Computed values

According to GGA-PBEsol, high tridymite (SiO₂) (-1% biaxial strain parallel to (0001)) has an E(ε) − E(0) of 3.273 meV per atom and an avg. in-plane stress (+ = tension) of -2.857 GPa.
At the MACE-MPA-0 (machine-learned potential) level, InGaPAs (R3m) (-1.5% uniaxial strain along [11-20]) shows an E(ε) − E(0) of 1.397 meV per atom and a uniaxial stress (+ tensile, − compressive) of -1.195 GPa.
According to DFT-LDA, Cd3ZnTe2Se2 (Cmm2) (+1.5% uniaxial strain along [010], other dimensions held) (remark: doubtful) has an E(ε) − E(0) of 1.443 meV per atom.
According to GGA-PBE, double perovskite Ba₂YNbO₆ (+1.5% biaxial strain parallel to (001)) has an E(ε) − E(0) of 5.886 meV per atom and an avg. in-plane stress (+ = tension) of 4.125 GPa.
At the Tersoff (force field) level, ordered Si₀.₅Ge₀.₅ (Pmm2) (+0.8% biaxial strain parallel to (001)) shows an E(ε) − E(0) of 1.271 meV per atom and an avg. in-plane stress (+ = tension) of 1.188 GPa.
According to PBE+D3(BJ), Bi₂S₃ (R3̄m) (uniaxially strained by -1% along [112̄0]) has an E(ε) − E(0) of 0.625 meV per atom and a uniaxial stress (+ tensile, − compressive) of -0.725 GPa.
At the PET-OMAD-S (machine-learned potential) level, NbZrSi2O8 (I-4m2) (+1.5% biaxial strain in the (110) plane) shows an E(ε) − E(0) of 4.515 meV per atom and an avg. in-plane stress (+ = tension) of 4.385 GPa.
According to MACE-MPA-0 (machine-learned potential), ordered Ge₀.₅Si₁.₅C₃ (Cm) (-2% biaxial strain parallel to (001)) (remark: doubtful: it relaxed to a cell whose proportions differ from the given one's by over 8%) has an E(ε) − E(0) of 5.413 meV per atom and an avg. in-plane stress (+ = tension) of -4.286 GPa.
At the PET-OMAD-S (machine-learned potential) level, HfGeSi2O8 (Pmmm) (+3.6% uniaxial strain along [100]) shows an E(ε) − E(0) of 13.91 meV per atom and a uniaxial stress (+ tensile, − compressive) of 12.96 GPa.
According to PBE+D3(BJ)-ATM, KSrCO₃F (P6̄m2) (uniaxially strained by +1.5% along [0001]) has an E(ε) − E(0) of 1.024 meV per atom and a uniaxial stress (+ tensile, − compressive) of 1.318 GPa.
According to PET-OMAD-S (machine-learned potential), Ag2GaAlS4 (I-4) (+1.6% biaxial strain in the (001) plane) has an E(ε) − E(0) of 1.994 meV per atom and an avg. in-plane stress (+ = tension) of 0.854 GPa.
At the DFT-LDA level, SiSe₂ (Ibam) (+1.5% biaxial strain parallel to (100)) shows an E(ε) − E(0) of 2.331 meV per atom and an avg. in-plane stress (+ = tension) of 0.928 GPa.
According to GGA-PBEsol, ordered Hf₀.₂₅Ti₀.₂₅Zr₀.₅O₂ (P1̄) (-1.5% biaxial strain parallel to (001)) has an E(ε) − E(0) of 6.295 meV per atom and an avg. in-plane stress (+ = tension) of -5.388 GPa.
According to GFN1-xTB (tight binding), zinc-blende InP (+2.4% (110) biaxial strain, out-of-plane dimension fixed) has an E(ε) − E(0) of 13.95 meV per atom and an avg. in-plane stress (+ = tension) of 3.322 GPa.
According to GGA-PBEsol, CuPt-ordered In₀.₅Ga₀.₅Sb (R3m) (+1% biaxial strain parallel to (0001)) has an E(ε) − E(0) of 1.741 meV per atom and an avg. in-plane stress (+ = tension) of 0.887 GPa.
At the GGA-PBE level, ordered PbZr₀.₅Ti₀.₅O₃ (Pmm2) (+2.4% biaxial strain parallel to (001)) shows an E(ε) − E(0) of 6.050 meV per atom and an avg. in-plane stress (+ = tension) of 3.172 GPa.
According to MACE-MPA-0 (machine-learned potential), B2 CuZr (uniaxially strained by +1.6% along [110]) has an E(ε) − E(0) of 1.130 meV per atom and a uniaxial stress (+ tensile, − compressive) of 1.303 GPa.
According to PET-MAD-S 1.6 (machine-learned potential), a two-dimensional (2D) nanosheet of ordered SnS₀.₅Se₀.₅ (uniaxially strained in-plane by +3.2%, normal to a shortest lattice vector, remaining dimensions unchanged) has an E(ε) − E(0) of 2.018 meV per atom and an in-plane uniaxial stress (+ tensile, − compressive) of 0.755 N/m.
According to GGA-PBE, ordered Sn₀.₂₅Ge₀.₂₅Si₀.₅O₂ (C2) (+2% biaxial strain parallel to (010)) has an E(ε) − E(0) of 0.985 meV per atom and an avg. in-plane stress (+ = tension) of 0.760 GPa.
According to rev-vdW-DF2, ordered W₀.₂₅Mo₀.₇₅Te₂ (Pmm2) (under +4.5% shear between [010] and [001]) has an E(ε) − E(0) of 3.166 meV per atom and a shear stress of 0.827 GPa.
At the PET-OMAD-S (machine-learned potential) level, Al3PAs2 (P3m1) (+1.2% biaxial strain in the (0001) plane) shows an E(ε) − E(0) of 3.038 meV per atom and an avg. in-plane stress (+ = tension) of 1.817 GPa.
At the PET-OMAD-S (machine-learned potential) level, LiLaAg2 (P4/mmm) (+1.6% uniaxial strain along [110], other dimensions held) shows an E(ε) − E(0) of 0.967 meV per atom and a uniaxial stress (+ tensile, − compressive) of 0.830 GPa.
According to r2SCAN meta-GGA, CSi₉ (Cm) (uniaxially strained by -3.6% along [001]) has an E(ε) − E(0) of 16.83 meV per atom and a uniaxial stress (+ tensile, − compressive) of -8.382 GPa.
According to GGA-PBE, Pb₂HfSnO₆ (Pmm2) (+3.6% biaxial strain parallel to (001)) has an E(ε) − E(0) of 27.41 meV per atom and an avg. in-plane stress (+ = tension) of 7.976 GPa.
According to GGA-PBEsol, ordered Si₁.₅Ge₁.₅N₄ (Pm) (-2.25% biaxial strain parallel to (001)) has an E(ε) − E(0) of 14.90 meV per atom and an avg. in-plane stress (+ = tension) of -9.537 GPa.
According to MACE-MPA-0 (machine-learned potential), Ru₆PdNiSi₄ (Pm) (-0.75% biaxial strain parallel to (001)) has an E(ε) − E(0) of 1.371 meV per atom and an avg. in-plane stress (+ = tension) of -2.288 GPa.
According to MACE-MPA-0 (machine-learned potential), ordered Hf₀.₅Zr₀.₅NbO₄ (Pm) ([001] axis strained by +1.5%, remaining dimensions unchanged) has an E(ε) − E(0) of 1.508 meV per atom and a uniaxial stress (+ tensile, − compressive) of 2.795 GPa.
According to PET-MAD-S 1.6+D3(BJ) (machine-learned potential), MgGeN₂ (P3m1) (under +6.75% shear between [11̄00] and [0001]) has an E(ε) − E(0) of 11.03 meV per atom and a shear stress of 4.340 GPa.
At the MEAM (force field) level, MnFe2Ni3 (P4/mmm) (-0.8% biaxial strain in the (001) plane) shows an E(ε) − E(0) of 1.474 meV per atom and an avg. in-plane stress (+ = tension) of -2.594 GPa.
According to PET-MAD-S 1.6+D3(BJ) (machine-learned potential), a two-dimensional (2D) nanosheet of GeAsSe (strained +2% along both in-plane axes) has an E(ε) − E(0) of 5.680 meV per atom and a mean in-plane stress (σxx + σyy)/2 (negative in compression) of 1.024 N/m.
According to PET-MAD-S 1.6 (machine-learned potential), NiAs-type PtSn (P6₃/mmc) ([0001] axis strained by -1.5%, remaining dimensions unchanged) has an E(ε) − E(0) of 4.589 meV per atom and a uniaxial stress (+ tensile, − compressive) of -4.920 GPa.
According to GGA-PBEsol, Sn3SiC4 (P-43m) (+0.75% biaxial strain in the (001) plane) has an E(ε) − E(0) of 1.212 meV per atom and an avg. in-plane stress (+ = tension) of 1.863 GPa.